Computed values

AgMnO2 (C2/m), (010) surface, 8.6 Å film / TM (remark: not the ground state; doubtful: it includes the strain energy of another functional's geometry) / surface energy 1.2 J/m2
Ca$_{3}$Mg$_{4}$Y$_{2}$, (0001)-cut slab, around 10 Å in thickness, indices relative to the ordered structure's axes / GGA-PBEsol / density of states within about 0.2 eV of the Fermi level 1.026 states/eV per atom
Nb3Ti5C8 (R3m), B substituting for C (site 2 of 8), 4.17% B / GGA-PBEsol / density of states within about 0.4 eV of the Fermi level 0.269 states/eV per atom
Nb2V2C3 (R3m), N substituting for C (site 1 of 3), 1 in 12 / optB88-vdW (remark: doubtful: it includes the strain energy of another functional's geometry) / substitution energy -1.7 eV